DFT results

When In₃GaP₃Sb (Pmm2) is calculated with r2SCAN, the theoretical smallest direct gap is 0.239 eV.
We ran MEAM (force field) on Co₄Ni (Immm) (-1.2% isotropic strain within the (100) plane) and found that its lowest optical phonon at the zone centre (negative if imaginary) is 128.8 cm⁻¹.
When La₃Au₃BiSbPH₃ (R3) is calculated with SevenNet-0+D3(BJ) (machine-learned potential), the formation energy is -0.74 eV/atom.
We ran PBEsol+DMFT on Rh4NiAu (P4/mmm) and found that its largest lasting moment of a d shell in the paramagnet is 0.229 μB, its largest instantaneous moment of a d shell is 1.307 μB and its mass enhancement of the quasiparticles is 1.354.